At the r²SCAN+U, with Yb³⁺ and U = 5 eV level, YbOI in P4/nmm (U: 5, valence: 3) shows a r2SCAN+U bandgap with 4f electrons treated as valence of 1.18 eV.
According to HSE06 hybrid DFT, beta-tin selenide in Cmcm, orthorhombic has a calculated band-gap energy of 0.48 eV. In experiments on SnSe (phase not stated), the band gap is 0.9 eV (indirect, bulk).
According to r2SCAN meta-GGA, MgNi2-type TaZn₂ has a net magnetic moment μ of 0.00 μ_B/atom.
According to r2SCAN meta-GGA, KLiMnS₂ in I4̄m2, tetragonal has a calculated smallest direct band-gap energy E_g,dir of 2.70 eV.
According to DFT (PBEsol), Rb₃(OH)₃·2H₂O in Pm, monoclinic has a V/N of 12.2 A^3/atom.
At the r²SCANh level, Lu3Hf4Nb3O20 in C2/c shows a net magnetic moment μ of 0.00 μ_B/atom.
At the r²SCANh level, delafossite LuAgO₂ in R3̄m, rhombohedral shows a V/N of 15.6 A^3/atom.
At the r2SCAN meta-GGA level, TiP2 in C2/m shows a V/N of 15.5 A^3/atom.
According to r2SCAN meta-GGA, FeCo₂ in I4/mmm, tetragonal has a V/N of 11.2 A^3/atom.
At the r2SCAN meta-GGA level, GdIr₂GeSi in I4mm, tetragonal shows a net magnetic moment μ of 0.00 μ_B/atom.
At the PBEsol+DMFT at 600 K level, Pb₂CrWO₆ in I4mm, tetragonal (double counting: following, kelvin: 600) shows a magnetic-ion character at the poorer band edge in DMFT, set to 0 if gapless or if a wide band determines the gap of 0.0 %.
At the r²SCAN+rVV10 level, TiTaTe₄ in P2/c, monoclinic shows a ρ_calc of 7.47 g cm⁻³, an energy relative to competing phases of 20 meV atom⁻¹, an E_coh of 4.49 eV per atom and a DOS at E_F of 0.60 per eV per atom.